DFT results

surface reaction (CH₃)₃CNH₂(ads) + O(ads) → CH₃C(CH₂)(CH₃)NH₂(ads) + OH(ads) on Ru(0001) by rev-vdW-DF2 -> length of the breaking C-H bond in the transition state 1.44 Å, r(H···O) of the newly forming bond in the transition structure 1.22 Å, magnitude of the TS imaginary frequency with the slab atoms held fixed 1422 cm-1, net Bader charge of the adsorbate at the transition state -0.72 e, ΔZPE‡ (forward) -0.17 eV
surface reaction CHCHCHCCHC_ads → CCHCHCCHC_ads + H_ads on single-crystal Rh(111) by rev-vdW-DF2 -> length of the breaking C-H bond in the transition state 1.56 Å, magnitude of the TS imaginary frequency with the slab atoms held fixed 793 cm-1, net Bader charge of the adsorbate at the transition state -0.76 e, ΔZPE‡ (forward) -0.13 eV
the reaction Mo(C6H6)2* → Mo(cyclo[CCHCHCHCHCH])(C6H6)* + H* on Mo(111) by rev-vdW-DF2 -> length of the breaking C-H bond in the transition state 1.66 Å, magnitude of the TS imaginary frequency with the slab atoms held fixed 930 cm-1, net Bader charge of the adsorbate at the transition state -0.77 e, ΔZPE‡ (forward) -0.15 eV
surface decomposition of CH₃CH₂CH₃* to CH₃CH₂CH₂* + H* on the Al termination of θ-CuAl₂(001) by rev-vdW-DF2 -> length of the breaking C-H bond in the transition state 1.50 Å, magnitude of the TS imaginary frequency with the slab atoms held fixed 1335 cm-1, net Bader charge of the adsorbate at the transition state -0.86 e, ΔZPE‡ (forward) -0.16 eV
the reaction cyclo[CCH2CH2CHCH(O)CH2CH2CH]* → cyclo[CCCH2CH2CH(O)CHCH2CH2]* + H* on Ir(211) by rev-vdW-DF2 -> length of the breaking C-H bond in the transition state 1.46 Å, magnitude of the TS imaginary frequency with the slab atoms held fixed 656 cm-1, net Bader charge of the adsorbate at the transition state -0.61 e, ΔZPE‡ (forward) -0.13 eV
elementary step CH₃NH* → CH₂NH* + H* on the Si-terminated (011) surface of IrSi (axes b < a < c) by rev-vdW-DF2 -> length of the breaking C-H bond in the transition state 1.73 Å, magnitude of the TS imaginary frequency with the slab atoms held fixed 545 cm-1, net Bader charge of the adsorbate at the transition state -0.76 e, ΔZPE‡ (forward) -0.12 eV
dissociation of surface-bound cyclo[CH₂CH₂CH₂CH₂CH] into cyclo[CH₂CH₂CH₂CHCH]* and H* on Al₃Ti(110) terminated by Al by rev-vdW-DF2 -> length of the breaking C-H bond in the transition state 1.66 Å, magnitude of the TS imaginary frequency with the slab atoms held fixed 813 cm-1, net Bader charge of the adsorbate at the transition state -0.82 e, ΔZPE‡ (forward) -0.19 eV
Langmuir–Hinshelwood step cyclo[CH₂CHCHCHCHCHCHCH](a) + O(a) → cyclo[CCHCH₂CHCHCHCHCH](a) + OH(a) over Cu(111) by rev-vdW-DF2 -> length of the breaking C-H bond in the transition state 1.48 Å, r(H···O) of the newly forming bond in the transition structure 1.23 Å, magnitude of the TS imaginary frequency with the slab atoms held fixed 1475 cm-1, net Bader charge of the adsorbate at the transition state -1.30 e, ΔZPE‡ (forward) -0.18 eV
the reaction Ni(iPr-dad)2* → Ni(CH3CH(CH3)NCHCHNC(CH3)CH3)(iPr-dad)* + H* on Al/Ni-terminated NiAl(110), iPr-dad: 1,4-diisopropyl-1,4-diazabutadiene by rev-vdW-DF2 -> length of the breaking C-H bond in the transition state 1.90 Å, magnitude of the TS imaginary frequency with the slab atoms held fixed 248 cm-1, net Bader charge of the adsorbate at the transition state -0.28 e, ΔZPE‡ (forward) -0.17 eV
the reaction cyclo[CH2CH2CH2CHCH]* → cyclo[CH2CH2CHCHCH]* + H* on Co(0001) by rev-vdW-DF2 -> length of the breaking C-H bond in the transition state 1.51 Å, magnitude of the TS imaginary frequency with the slab atoms held fixed 852 cm-1, net Bader charge of the adsorbate at the transition state -0.42 e, ΔZPE‡ (forward) -0.16 eV
CH₃C* ⟶ CH₂C* + H* at the Si-terminated (011) facet of RhSi (MnP structure type, lattice constants b < a < c) by rev-vdW-DF2 -> length of the breaking C-H bond in the transition state 1.53 Å, magnitude of the TS imaginary frequency with the slab atoms held fixed 885 cm-1, net Bader charge of the adsorbate at the transition state -0.91 e, ΔZPE‡ (forward) -0.14 eV
elementary step CH₃CHCH* + * → CH₂CHCH* + H* on C54-TiSi₂(111) with Si termination by rev-vdW-DF2 -> length of the breaking C-H bond in the transition state 1.64 Å, magnitude of the TS imaginary frequency with the slab atoms held fixed 870 cm-1, net Bader charge of the adsorbate at the transition state -1.32 e, ΔZPE‡ (forward) -0.12 eV
reaction Co(Cp)* → Co(cyclo[CCHCHCHCH])* + H* on Co/Si-terminated CoSi(100) by rev-vdW-DF2 -> length of the breaking C-H bond in the transition state 1.75 Å, magnitude of the TS imaginary frequency with the slab atoms held fixed 651 cm-1, net Bader charge of the adsorbate at the transition state -0.48 e, ΔZPE‡ (forward) -0.15 eV